Calculated properties

formula	symmetry	case	functional	remark	result
AgCu2Al	R-3m	at 16 GPa	optB88-vdW	-	theoretical electronic band gap 0.00 eV
cubic NaBaNbBiO6	F-43m, cubic	-	LAK	-	near-Fermi-level density of states (DOS, window half-width ≈ 0.2 eV) 0.164 states/eV per atom
hexagonal TaN	P63/mmc, hexagonal	on the lattice of MoN	RPBE	-	near-Fermi-level density of states (DOS, window half-width ≈ 0.2 eV) 0.284 states/eV per atom
trigonal Zn2Cd2Se3Te	P3m1, trigonal	-	PBEsol	-	Debye temperature derived from elastic moduli 206.0 K
In4P3Sb	Amm2	-	r2SCAN	-	enthalpy of formation -0.29 eV atom⁻¹
trigonal ordered Cd0.5Zn0.5S	P3m1, trigonal	-	B3LYP	-	theoretical electronic band gap 2.75 eV
orthorhombic W2Ni3B5	Imm2, orthorhombic	-	PBE	-	volume 9.8 A^3/atom
cubic BiSb	Fm-3m, cubic	-	PBEsol+D3(BJ)	doubtful: it includes the strain energy of another functional's geometry	energy difference ΔE with respect to the P4/mmm phase -20.13 meV atom⁻¹